First-principles data

Crystal	Theory	Remark	Reaction energy relative to isolated adsorbed species, without coadsorbate interactions [eV]
cyclo[C(C(C)(CH))CCC(CH$_3$)(O)CHCH]_ad → cyclo[C(C(C)$_2$)CCC(CH$_3$)(O)CHCH]_ad + H_ad on the (10-11) surface of Ru	optB88-vdW//rev-vdW-DF2	not checked against measurements	0.29